First-principles data

r²SCAN run on YAu8 (I4/mmm, No. 139) finished: ε_2^inter(3 eV) = 7.1, ε_2^inter(5 eV) = 6.9